{"formula": "Ba2CuZn", "sg": "Amm2, orthorhombic", "xc": "DFT-r2SCAN", "ε′(633 nm)": -8.7, "Im(ε) at 633 nm": 8.1}
{"formula": "Ca3Ga3Pt", "sg": "C2/m, monoclinic", "xc": "DFT-r2SCAN", "ε′(633 nm)": -6.8, "Im(ε) at 633 nm": 15}
{"formula": "CuGa3Sc3", "sg": "C2/m, monoclinic", "xc": "DFT-r2SCAN", "ε′(633 nm)": -1.8, "Im(ε) at 633 nm": 14}
{"formula": "FeAl2", "sg": "Cmcm", "xc": "DFT-r2SCAN", "ε′(633 nm)": 8.1, "Im(ε) at 633 nm": 19}